DFT (r2SCAN) predicts that EuPdIn2 (Cmcm) has an electron occupation of the 5s subshell per indium atom of 1.1, a DOS-weighted average of E − EF over occupied In 5s states of -5.86 eV, an electron occupation of the 5p subshell per indium atom of 2.0 and a DOS-weighted average of E − EF over occupied In 5p states of -2.66 eV. hybrid DFT (HSE06) gives monoclinic Tl₂BaCeSe₄ (P2/m) a calculated minimum direct band gap of 1.00 eV, a calculated SOC-corrected band gap of 0.59 eV and a calculated smallest same-k valence-to-conduction gap with SOC of 0.90 eV.